Q: What does r²SCAN give for NiRh3 (P6_3/mmc, No. 194)?
A: The shear modulus is 102 GPa and the Young's modulus is 269 GPa.

Q: What does the study of a defect (r2SCAN, against HSE06's band edges) give for an interstitial H atom in Ba2As7I (P2_13, No. 198)?
A: The defect's formation energy in mid-gap, under the growth that favours it is 1.52 eV and the formation energy of interstitial H⁺ at the valence-band top is 0.38 eV.